Simulation summary

| crystal | space group | case | theory | height of O above the film's highest atom [Å] | shortest distance from adsorbed O to Al [Å] |
|---|---|---|---|---|---|
| tetragonal Al2Cu | No. 140 | freestanding 3.11 nm thick membrane with (110) surface orientation, made, atomic layers: 29, termination: Al on both faces, as-cut spacing to next Al layer: 1.35 Å, adsorbate: ordered O on top face, coverage: 4.9 atoms/nm² | r2SCAN | -0.030 | 1.79 |